Calculated properties

[r2SCAN] ordered AgGaSe₁.₅S₀.₅ [#5]: powder d_eff = 28.7 pm/V, d_max for E(2ω) ∥ E(ω) = 43.1 pm/V, Miller coefficient = 0.114 pm/V
[r2SCAN] hexagonal lanthanum sesquioxide [#164]: a-axis CTE at 300 K = 10.8 ppm/K, thermal expansion coefficient along the b axis at 300 K = 10.8 ppm/K, lattice thermal expansion coefficient (1/c)(dc/dT) at 300 K = 17.9 ppm/K [experiment: linear thermal expansion coefficient = 11.9 10⁻⁶/K (hexagonal)]